Simulation summary

rhombohedral BaBi₂SnS₆ in #146 / r2SCAN+rVV10 / nearest neighbours (Sn–S) 2.58 Å / nearest neighbours (Bi–S) 2.72 Å / nearest neighbours (Ba–S) 3.02 Å
hexagonal Ta₂SiC in #194 / r2SCAN / nearest neighbours (Ta–C) 2.20 Å / nearest neighbours (Ta–Si) 2.64 Å
tetragonal Mg₂PtZn in #119 / r2SCAN / nearest neighbours (Mg–Pt) 2.78 Å / nearest neighbours (Mg–Zn) 2.78 Å
Tutton salt Cs₂Fe(SO₄)₂·6H₂O / r2SCAN+U / nearest neighbours (H–O) 0.98 Å / nearest neighbours (S–O) 1.48 Å / nearest neighbours (Fe–O) 2.08 Å / nearest neighbours (Cs–O) 3.06 Å
Hf3Zr2In2 in C2/m / r2SCAN / nearest neighbours (Hf–Hf) 3.02 Å / nearest neighbours (Hf–In) 3.04 Å / nearest neighbours (Hf–Zr) 3.08 Å
hexagonal scandium (Sc) in #194 / r2SCAN / nearest neighbours (Sc–Sc) 3.28 Å
KLiPtCl6 in P312 / r2SCAN+rVV10 / nearest neighbours (Pt–Cl) 2.33 Å / nearest neighbours (Li–Cl) 2.51 Å / nearest neighbours (K–Cl) 3.08 Å
triclinic C₁₅H₁₀N₄O₂ in #2 / r2SCAN+rVV10 / nearest neighbours (H–N) 1.04 Å / nearest neighbours (C–H) 1.08 Å / nearest neighbours (C–O) 1.24 Å / nearest neighbours (C–N) 1.32 Å / nearest neighbours (C–C) 1.38 Å